At the DFT (r2SCAN) level, the (21-30) face of omega-hafnium metal shows a surface energy of 2.18 J/m2.

At the r2SCAN+rVV10 level, the (0 1 0) face of orthorhombic Mg4Te3S [Pmm2, #25] shows a surface energy of 0.49 J/m2.

At the DFT (r2SCAN) level, the (1 1 0) face of cubic Ca3SiO [Pm-3m, #221] shows a surface energy of 0.86 J/m2.

At the DFT (r2SCAN) level, the (1 -1 1) face of triclinic TiZn4Mg11S16 [P1, #1] shows a surface energy of 0.61 J/m2.

At the DFT (PBEsol) level, the (11-20) face of trigonal Os2Re6HfScHo2 [P3m1, #156] shows a surface energy of 2.72 J/m2.

According to DFT (r2SCAN), the (0 1 1) face of triclinic Sn3HfMg2I14 [P1, #1] has a surface energy of 0.07 J/m2.

At the DFT (r2SCAN) level, the (02-21) surface of Sr15GeO16 [R3m] shows a surface energy of 0.58 J/m2.

According to DFT (r2SCAN), the (103) surface of LaIr2Ge2 [I4/mmm] has a surface energy of 1.20 J/m2.